DFT results

Compound & System & Functional & Remark & Result \\
\hline
a-In$_2$O$_3$ & In atom (bonded to 6 O at 2.06 to 2.34 Å), pristine, quenched model 3 & LAK on r²SCAN geometries & such values missed their lab check, which had only other elements; a learned potential made the glass & ¹¹⁵In quadrupole coupling C_Q (eQV_zz/h) 201 MHz \\
a-InGaZnO$_4$ at a low density of 5.53 g/cm³ & In atom (bonded to 5 O; 2.81 Å from the defect) at interstitial H (charge -1; as a hydroxyl; nearest metals Ga at 2.4 Å, In at 2.8 Å, In at 2.8 Å, Ga at 2.9 Å and Zn at 2.9 Å) & r²SCAN & such values missed their lab check, which had only other elements; a learned potential made the glass; it may ionize in a larger cell; metals trap two of the electrons, and in HSE06 such forms are almost never as stable as charge +1; includes a lasting rearrangement of the glass & ¹¹⁵In quadrupole coupling C_Q (eQV_zz/h) -131 MHz; η (EFG) 0.79 \\